Computed values

| formula | symmetry | system | theory | mean distance from P to 3 Si neighbours (for the defect's P) [Å] |
|---|---|---|---|---|
| 4H-silicon carbide | P6_3mc | C-site P next to a Si-site vacancy, 4H polytype, charge state -3, C_3v symmetry | HSE06 at r2SCAN's lattice | 2.184 |